Computed values

Calculations on a T-phase (P42/nmc) HfO₂ (112) film with 12 layers of metal ions and vacuum on both sides (hkl relative to a 3.6 Å × 3.6 Å × 5.2 Å cell, unpassivated, symmetry enforced) with r2SCAN+rVV10 (remark: not checked against measurements; keeps its phase only while its symmetry is held) yield an average bond length in cation layer 1 from the surface (averaged over both surfaces) of 2.076 angstrom, an average bond length in cation layer 2 from the surface (averaged over both surfaces) of 2.124 angstrom, an average bond length in cation layer 3 from the surface (averaged over both surfaces) of 2.118 angstrom, an average bond length in cation layer 4 from the surface (averaged over both surfaces) of 2.151 angstrom, an average bond length in cation layer 5 from the surface (averaged over both surfaces) of 2.147 angstrom and an average bond length in cation layer 6 from the surface (averaged over both surfaces) of 2.138 angstrom. With r2SCAN+rVV10, we obtain for a free-standing (011) slab of monoclinic (P21/c) ZrO₂ with 8 cation layers (38 Å² surface cell, 3 H₂O added to each of the top and bottom faces) (remark: not checked against measurements) an average bond length in cation layer 1 from the surface (averaged over both surfaces) of 2.141 angstrom, an average bond length in cation layer 2 from the surface (averaged over both surfaces) of 2.129 angstrom, an average bond length in cation layer 3 from the surface (averaged over both surfaces) of 2.138 angstrom and an average bond length in cation layer 4 from the surface (averaged over both surfaces) of 2.136 angstrom. With r2SCAN+rVV10, we obtain for a free-standing (110) film of 4 cation layers cut from non-polar orthorhombic (Pbcn) Hf0.5Zr0.5O2 (indexed on a 5.0 × 5.7 × 5.2 Å cell, Hf and Zr in alternate planes, bare) (remark: not checked against measurements) an average bond length in cation layer 1 from the surface (averaged over both surfaces) of 2.062 angstrom and an average bond length in cation layer 2 from the surface (averaged over both surfaces) of 2.087 angstrom.